First-principles data

With PBEsol, we obtain for Sr$_{2}$MnO$_{3}$ in Immm a net magnetic moment of 0.5 μB/atom.

With r²SCAN, we obtain for HfTiB$_{4}$ in P6/mmm (1 + 1 superlattice) (remark: doubtful: two programs disagree under PBEsol) a phonon-limited resistivity at 300 K of 6 μΩ cm.

With SOGGA, we obtain for Al4Pb in I4/m a formation energy of 0.2 eV/atom.

Calculations on MgScCu in Cmcm (on the lattice of MgScPt) with r2SCAN+SOC yield a density of states within about 0.2 eV of the Fermi level of 0.636 states/eV per atom.

With WC, we obtain for NiAu$_{2}$Zn in P4/mmm a volume of 15 Å³/atom.

With rVV10, we obtain for SnPtS$_{2}$TeSe in C2/m (+2.4% uniaxial strain along [010]) a lowest optical phonon at the zone centre (negative if imaginary) of 60.98 cm⁻¹.

Calculations on TiRu2Ge in P4/mmm with GAM yield a volume of 14 Å³/atom.

With MACE-MPA-0 (machine-learned potential), we obtain for HfZrRu$_{2}$Sb$_{2}$ in P$\bar{4}$m2 (+2.4% uniaxial strain along [110], other dimensions held) (remark: without LO-TO splitting) a highest zone-center phonon frequency of 207 cm-1.